Simulation summary

Within HSE06, a Ga-on-P antisite (Ga(P)) in gallium(III) phosphide (μ_tot(q = -1) = 1 μB, μ_tot(q = -2) = 0 μB) is found to have a generalised configuration coordinate offset ΔQ between the -1 and -2 charge states of 2.19 amu^½ Å and a largest atom displacement on changing charge state, -1/-2 of 0.11 angstrom.

A Si–vacancy defect pair (Si(Al)–Va(Al)) in aluminum nitride (μ_tot(q = +1) = 3 μB, μ_tot(q = 0) = 2 μB) was studied in HSE06 (remark: the spin is unsure), where its generalised configuration coordinate offset ΔQ between the +1 and 0 charge states equals 1.01 amu^½ Å and its largest atom displacement on changing charge state, +1/0 equals 0.09 angstrom.